MoB in Cmcm, #63 (keeping the NbB lattice) was studied in PBEsol (remark: without LO-TO splitting), where its highest phonon wavenumber at q = 0 (without LO–TO splitting) equals 604 cm-1. LuAuGe in P6<sub>3</sub>mc, #186 was studied in PBE (remark: doubtful: it includes the strain energy of another functional's geometry), where its ΔH<sub>f</sub> equals -0.7 eV atom⁻¹.